At the r2SCAN+rVV10 level, SiHMe3 adsorbed on chlorinated monoclinic HfO2(-111), with 2.3 terminal Cl and 6.9 bridging Cl per nm² (coverage 0.76 × 10¹⁴ cm⁻², molecular state) shows a Bader net charge on the adsorbed molecule or its fragments of 0.02 e and a vacuum level shift upon adsorption of -0.25 eV. At the PBEsol at r2SCAN's lattice level, a Si_{Ga}-Li_{Ga} pair in hexagonal GaN (q = -1, point group Cs) (remark: further local modes may be missing) shows a shortest Si–N bond length at the defect of 1.730 Å. According to r2SCAN+rVV10, Al-doped monoclinic HfO2 (P21/c) with Al on 12.5% of cation sites and charge-compensating vacancies on 3.12% of O sites (coherent with the (111) plane of the polar phase at -2% biaxial strain, in its own most stable orientation, one SQS supercell (Hf28Al4O62)) (remark: not checked against measurements) has a shortest edge length of the pseudo-cubic unit cell of 5.015 Å, an intermediate axis length of the pseudocubic unit cell of 5.086 Å and a longest pseudocubic lattice parameter of 5.304 Å. According to ωB97M-V//ωB97X-D3(BJ), gaseous MgCl(SMe) (name: chloro(methanethiolato)magnesium) (remark: not checked against measurements) has a VIE of 9.06 eV, an IE_ad of 8.80 eV, a vertical electron affinity of 0.22 eV, an EA_adiab of 0.87 eV and a vertical detachment energy of the anion of 1.53 eV. At the r2SCAN with half a core hole level, the mean spectrum of 32 random O atoms in amorphous 5:1:3 indium-gallium-zinc oxide (non-defective, convolved with a 1 eV broadening function, energies calibrated using the peak observed for ZnO) (remark: not checked against measurements; a learned potential made the glass) shows a cross section at the 1st of 2 maxima in the O K-edge NEXAFS spectrum of 0.92 Mb and an O K-edge XAS peak cross-section (peak 2 of 2) of 0.88 Mb. At the r2SCAN+rVV10 level, a HfO2(100) thin-film capacitor (tetragonal P42/nmc polymorph) with Ti-terminated TiN(111) electrodes at zero bias (short circuit) (8 cation planes thick, clamped to the polar phase's lattice, pseudocubic indices, fourfold axis in the plane along the polar phase's long axis, rock-salt TiN strained to fit the film, abrupt single-domain model, planes counted from an interface, mean of both sides) (remark: not checked against measurements) shows an average cation Bader charge in cation layer 1 of 1.99 e, an average cation Bader charge in cation layer 2 of 2.65 e, an average cation Bader charge in cation layer 3 of 2.66 e and an average cation Bader charge in cation layer 4 of 2.66 e. According to HSE06 (partly with r2SCAN force constants) + T-matrix and Boltzmann transport, a Cl_{O} center in bixbyite In2O3 (charge state +1, free-carrier scattering neglected, defect concentration 1 × 10²⁰ cm⁻³) (remark: the same calculation in r2SCAN missed its lab check on dopants that give free carriers; the defect's scattering is probably a little low) has a relative decrease in lattice thermal conductivity κL at 300 K of 9.4 % and a defect contribution to the thermal resistivity at 300 K of 8.1 m K/kW. At the r2SCAN + Landauer transport level, the C-doped Σ11(332)[1-10] symmetric tilt grain boundary in bcc Mo (interstitial solute, areal density 1.07 nm⁻²) (remark: this method missed its lab check on pure metals' clean boundaries; may not be converged) shows an excess specific resistance relative to the clean boundary of 0.017 fΩ m², an area-normalized resistance of 0.931 fΩ m², an average reflection probability R of 52.8 % and a Landauer–Büttiker conductance per unit area of 0.5675 ×10¹⁵ S/m². According to r2SCAN+rVV10, S_W point defect in 1L Janus WSSe (2H), free-standing (remark: not checked against measurements) has a formation energy when neutral (from α-S and bcc W) of 5.56 eV. According to G₀W₀@r2SCAN + r2SCAN+rVV10 relaxation energies, a N_{Sb} center in cubic AlSb (remark: spin-orbit coupling matters here, and is left out; not converged with the cell's size; not checked against measurements) has a (0/-) defect level above the top of the valence band of 1.47 eV. At the LDA on r2SCAN+rVV10 geometries level, a slab model of the orthorhombic Pca21 ZrO2 (001) surface (free-standing, 6 cation layers) (polar axis c, each side gains 3 H2O for every 27 Å² cell, face names follow the film's polarization when cut) (remark: the same calculation in r2SCAN+rVV10 missed its lab check; the film left that phase as it relaxed, and what it became depends on the search; rough, as the bare film leaves this phase) shows an E_ads per H2O on the clean slab (negative if exothermic) of -1.690 eV. At the HSE06 level, a P_{O} center in monoclinic indium gallium zinc oxide (InGaZnO4) (space group P2/m) (cation-ordered structure, O site coordinated by 2 Ga + 2 Zn (mean distance 2.03 Å), total magnetic moment 1 μB for q = +2 and 0 μB for q = +1) (remark: one charge is never the lowest (negative U)) shows a (2+/+) defect level above the top of the valence band of 1.27 eV and a (2+/+) defect level below the bottom of the conduction band of 1.75 eV. According to LAK ΔSCF on r2SCAN geometries, a hydroxyl's O at an O vacancy holding two H (charge +2) in amorphous 2:1:1 indium-gallium-zinc oxide (remark: a learned potential made the glass; without the cell's charged background, about 0.2 eV higher per unit of positive charge; some sites include a lasting rearrangement of the glass) has a mean shift in O 1s core-electron binding energy (ΔCEBE) across 7 sites, measured from the oxygen average in the defect-free film of 1.84 eV, a shift in O 1s core-electron binding energy (ΔCEBE) from the O average of the film without defects, minimum of 7 sites of 1.33 eV and an O 1s core-level binding energy shift relative to the O average in the defect-free film (maximum over 7 sites) of 2.27 eV. At the LAK ΔSCF on r2SCAN geometries level, an O atom (of a hydroxyl; neighbours Zn at 2.01 Å (which has 4 O), In at 2.12 Å (5 O); H at 0.971 Å; 0.97 Å from the defect) at interstitial H (charge -1; as a hydroxyl; nearest metals Zn at 2.4 Å, Zn at 2.5 Å, In at 2.7 Å, In at 2.7 Å and In at 3.5 Å) in amorphous In-Zn oxide (In:Zn = 5:1) (remark: a learned potential made the glass; it may ionize in a larger cell; metals trap two of the electrons, and in HSE06 such forms are almost never as stable as charge +1; includes a lasting rearrangement of the glass; without the cell's charged background, about 0.2 eV higher per unit of positive charge) shows an EB(O 1s) − ⟨EB(O 1s, defect-free film)⟩ of 1.51 eV. According to CCSD(T)//ωB97X-D3(BJ), the formation of the TaF3⁺/OH⁻ ion pair in electron collisions with free TaF3(OH) molecules (remark: not checked against measurements) has a reaction threshold energy from thermochemistry at 0 K of 11.14 eV. At the r2SCAN ΔSCF on r2SCAN+rVV10 geometries level, a C atom (bonded to 3 H and Si; one of 6 alike) of gaseous hexamethyldisilazane (SiMe3(NHSiMe3)) (free molecule) shows a C 1s core ionization energy (vacuum-level reference, calibrated using one measured peak) of 289.61 eV, an EB(C 1s) − EB(C 1s of C bonded to 4 H in gas-phase CH4) of -1.23 eV, an initial-state contribution to the C 1s core-level shift relative to C bonded to 4 H in gas-phase CH4 of -0.26 eV and a C 1s BE shift due to final-state effects, referenced to C with 4 bonded H neighbors in CH4 vapor of -0.97 eV. At the transition-state theory on r2SCAN+rVV10 level, the reaction N-H* + WF6 → N-WF5* + HF at a full inhibitor layer of acetylacetone (enol) (bound by Hacac + NH2* → C5H7O2* + NH3; 3.4 per nm²), less one molecule per cell, on amorphous Si3N4 with 4.3 NH2 and 4.3 NH per 100 Å² of surface (in-plane cell area 1.16 nm², pressure of the gas 10 Pa) (remark: not checked against measurements; from a constrained structure, not a true saddle; its edge-sharing tetrahedra may be unusually reactive; one patch of a glass that a learned potential made; the slab has a lower form; with estimated vibrations) shows an activation energy of the reaction from the adsorbed state, from the local Arrhenius slope at 400 °C of 1.35 eV, a lg(A/s⁻¹) for the forward reaction of the adsorbed reactant, T = 400 °C of 12.7, a log10 of the rate constant from the adsorbed state in s⁻¹ at 400 °C of 2.5, a log10 of the rate constant of the reverse reaction in s⁻¹ at 400 °C of 12.9 and a decadic logarithm of the reaction probability per incident molecule at 400 °C of -10.6. At the LC-ωPBE-D3(BJ)/SMD//B3LYP-D4 level, the cleavage of the Ge–Ge bond in the Ge cluster model Ge(GeH3)(OH)2-GeH3 by aqueous NH2O⁻ (associative pathway, 3 additional explicit waters, etchant concentration 1 mol/L) (remark: this method missed its lab check; the change with temperature is unreliable; ωB97M-V's barriers for Ge and SiGe are far above those from measured etch rates) shows a log10 of the per-bond transition state theory rate in s⁻¹ at 80 °C in 1 M etchant of -0.4. According to r2SCAN+rVV10, SiMe2Cl2 adsorbed on hydroxylated anatase TiO2(001), with 4.7 terminal OH per nm² (coverage 0.78 × 10¹⁴ cm⁻², molecular state) (remark: the real surface's reconstruction is left out) has a Bader net charge on the adsorbed molecule or its fragments of 0.20 e and a vacuum level shift upon adsorption of -0.27 eV. At the rev-vdW-DF2 level, adsorbed CF2 on bare Ru(0001) (coverage 0.99 × 10¹⁴ cm⁻², molecular state) (remark: the same calculation in r2SCAN+rVV10 missed its lab check) shows an energy of adsorption, negative when adsorption is favorable of -2.66 eV. At the PBE0-D3(BJ) level, the gas-phase reaction MoMeF5 → MoF5 + Me shows a Mo-L bond length in the reactant (L = leaving ligand, bound through C) of 2.117 Å, a total Wiberg-Mayer bond order to the leaving ligand of 0.91, a reciprocal of the compliance constant of the bond that breaks of 202 N/m, a Bader charge of the leaving ligand in the reactant of -0.08 e and a bond snapping energy (electronic, unrelaxed fragments) of 228 kJ mol⁻¹. At the transition-state theory on rev-vdW-DF2//r2SCAN+rVV10 level, the reaction BuSH → SBu* + H* (by S-H scission; BuSH = butanethiol) on bare CoSi2(111), ending in a Si-Co-Si trilayer (1.10 nm² cell, gas at 10 Pa) (remark: this method missed its lab check on sticking probabilities) shows an activation energy of the reaction from the adsorbed state, from the local Arrhenius slope at 250 °C of 0.34 eV, a log10 of the rate constant from the adsorbed state in s⁻¹ at 250 °C of 10.0, a log10 of the rate constant of the reverse reaction in s⁻¹ at 250 °C of 0.9 and a decadic logarithm of the reaction probability per incident molecule at 250 °C of 0.0. At the scalar-relativistic Hartree-Fock level, an isolated pair of neutral Mo and Rh atoms (lowest electronic state found, head-on collision, by centre-of-mass energy) (remark: not checked against measurements) shows an internuclear separation at closest approach for E = 10 eV of 1.645 Å, an internuclear separation at closest approach for E = 30 eV of 1.380 Å, an internuclear separation at closest approach for E = 100 eV of 1.129 Å, an internuclear separation at closest approach for E = 300 eV of 0.910 Å, an internuclear separation at closest approach for E = 1000 eV of 0.685 Å and an internuclear separation at closest approach for E = 3000 eV of 0.4848 Å. At the PBE0-D3(BJ) level, the gas-phase reaction AsH2Et → AsH3 + C2H4 (remark: not checked against measurements) shows a reaction enthalpy change, ΔH_rxn (298 K) of 112.1 kJ mol⁻¹ and a molar reaction entropy Δ_rS_m at 298 K and 1 bar of 139 J/(mol K). According to rev-vdW-DF2, solid Ru(C7H7O)(C5H5) (C7H7O has SMILES CC([O-])=C1C=CC=C1) (molecular solid crystallizing in P21/c, primitive cell containing 4 formula units) has an average Ru-C bond distance of 2.187 Å, a minimum intermolecular O–H distance of 2.35 Å, a minimum intermolecular C–H distance of 2.73 Å, a minimum intermolecular H–H distance of 2.20 Å and a minimum intermolecular Ru–C distance of 4.23 Å. At the r2SCAN level, wurtzite AlN alloyed with Li and P at 16.7% and 16.7% of the cation sites, respectively (fully relaxed Al32Li8P8N48 supercell, one special quasi-random structure) shows an ε⊥^S (static, E ⊥ c) of 10.50 and a clamped static relative permittivity along the c axis of 11.39. According to PBEsol + defect scattering theory, a Ge_{Si} center in tetragonal tungsten silicide (WSi2) (space group I4/mmm) (remark: not checked against measurements; only the initial slope, as a whole at.% may add far less; may not be converged with the cell's size) has an isotropic average of the dilute-limit defect resistivity per at.% of 0.159 μΩ cm per at.%. At the RPBE on rescaled PBEsol geometries level, the step along [011] on the Al-terminated (100) surface of cubic RuAl intermetallic (space group Pm-3m) (unreconstructed, one layer high, from the vicinal (5 -1 1) surface with terraces 10.5 Å wide, third lowest-energy edge termination in PBEsol at midway chemical potentials, whose least coordinated atom is Al with 7 neighbours, with 1 fewer Al atom per period than the crystal and its terraces would have) (remark: such dipoles came out smaller than the few measured ones) shows a step dipole per period along the edge (positive values lower the work function) of -0.878 D. According to r2SCAN, an In atom (bonded to 5 O at 2.08 to 2.28 Å) in amorphous 2:1:2 indium-gallium-zinc oxide (quenched sample no. 2, free of defects) (remark: such values missed their lab check, which had only other elements; a learned potential made the glass) has an indium-115 quadrupolar coupling C_Q of -233 MHz and a ηQ of 0.85. According to rev-vdW-DF2//r2SCAN+rVV10, the etch step HBr(g) → Br (on 3 Pd) + H (on 3 Pd) (HBr breaking its H-Br bond) on uncovered Pd(111) surface (cell area 1.05 nm²) (remark: not checked against measurements; its electronic state is in doubt) has an energy of reaction, separated reactants to product of -1.85 eV. At the RPBE ΔSCF on r2SCAN+rVV10 geometries level, TiN(111), with a full layer of O in the places of the next N (remark: its lab check passed, but had no case like this; an idealized termination; its calibration, in a metal, may not carry over) shows a titanium 2p3/2 photoemission binding energy Eb of the bulk interior line, on a Fermi-referenced scale anchored to one measured line of 454.75 eV. According to optB88-vdW//rev-vdW-DF2, Ni(CH3N(CH3)CH2C(CH3)O) adsorbed on Ni/Si-terminated NiSi(010) (axes b < a < c) (remark: the same calculation in rev-vdW-DF2 missed its lab check) has a formation energy (reference states: Ni(s), CH4(g), H2O(g), NH3(g), H2(g)) of 2.18 eV.